Calculated properties

Within r2SCAN+rVV10, Ce4SnSe3 [I4/mmm] is found to have a Fermi-level density of states of 0.57 per eV per atom.

Within DFT (r2SCAN), RuMoV [P4/nmm, no. 129] is found to have a Fermi-level density of states of 0.66 per eV per atom.

AlGaNi2Fe2Ti2 [P-4m2, no. 115] was studied in DFT (r2SCAN), where its Fermi-level density of states equals 0.42 per eV per atom.

Within DFT (r2SCAN), Fe5Mn3 [Pmm2, no. 25] is found to have a Fermi-level density of states of 0.84 per eV per atom.

Within DFT (r2SCAN), PtNiVTa [Pmmm, no. 47] is found to have a Fermi-level density of states of 0.68 per eV per atom.

Pt4SrBa5 [C2/m, no. 12] was studied in DFT (r2SCAN), where its Fermi-level density of states equals 0.42 per eV per atom.

Within DFT (r2SCAN), Al3AgTi2 [R-3m, no. 166] is found to have a Fermi-level density of states of 0.40 per eV per atom.

Within DFT (r2SCAN), La2Ni15Al2 [R-3m] is found to have a Fermi-level density of states of 0.85 per eV per atom.

Ga3Pt12Rh [P4/mmm, no. 123] was studied in DFT (r2SCAN), where its Fermi-level density of states equals 0.85 per eV per atom.

Within DFT (r2SCAN), In9Co2K [P6/mmm, no. 191] is found to have a Fermi-level density of states of 0.23 per eV per atom.

Within DFT (r2SCAN), SnNi3La4 [Pmm2, no. 25] is found to have a Fermi-level density of states of 0.81 per eV per atom.

Within DFT (r2SCAN), Sn3GaAg4Ba2 [P-4m2, no. 115] is found to have a Fermi-level density of states of 0.47 per eV per atom.

PtPd2CuO6 [Cmmm, no. 65] was studied in r2SCAN+U, where its Fermi-level density of states equals 0.15 per eV per atom.

Within DFT (r2SCAN), Sc2Y3 [C2/c, no. 15] is found to have a Fermi-level density of states of 0.94 per eV per atom.

SnGa3Ni4La2 [P-4m2, no. 115] was studied in DFT (r2SCAN), where its Fermi-level density of states equals 0.69 per eV per atom.

Within DFT (r2SCAN), ZnAuPdSr [R3m, no. 160] is found to have a Fermi-level density of states of 0.32 per eV per atom.

Within DFT (r2SCAN), yttrium barium cuprate (Ba2YCu3O7) [Pmmm, no. 47] is found to have a Fermi-level density of states of 0.19 per eV per atom.

CrRh2Ge [Fm-3m, no. 225] was studied in DFT (r2SCAN), where its Fermi-level density of states equals 0.48 per eV per atom.

Within DFT (r2SCAN), ZnAu3Pd4 [I4/mmm, no. 139] is found to have a Fermi-level density of states of 0.51 per eV per atom.

Within DFT (r2SCAN), La3Rh2PdSn3 [P-62m] is found to have a Fermi-level density of states of 0.49 per eV per atom.

Within DFT (r2SCAN), Ga3RuY3 [C2/m, no. 12] is found to have a Fermi-level density of states of 0.66 per eV per atom.

Au8Ge2Bi [C2/m, no. 12] was studied in DFT (r2SCAN), where its Fermi-level density of states equals 0.36 per eV per atom.

Al5Ti4 [I4/mmm, no. 139] was studied in DFT (r2SCAN), where its Fermi-level density of states equals 0.73 per eV per atom.

GaIn4Ba [Cmcm, no. 63] was studied in DFT (r2SCAN), where its Fermi-level density of states equals 0.43 per eV per atom.